Simulation summary

At the r2SCAN level, CuPd7S8 in P-4, No. 81 shows a volume of 17 Å³ per atom.